DFT results

Crystal & Space group & Functional & Remark & Result \\
\hline
calcium tin sulfide (Ca$_2$SnS$_4$) & I-4, no. 82 & TASK & - & computed E$_g$,dir^TASK − E$_g$,fund^TASK 0.15 eV \\
Ba$_3$CS & I4$_1$/amd, no. 141 & r²SCAN & the magnetic order is undecided & largest atomic magnetic moment 0.05 μB; μ$_{0M}$ 0.01 T; absolute DOS spin polarization at E$_F$ 19 % \\
ZrB8 & Cm & r²SCAN & - & V/N 8.3 Å^3/atom \\
chromium germanide (Cr$_7$Ge) & I4/mmm, no. 139 & r²SCAN & - & net magnetic moment μ 0.25 μB per atom \\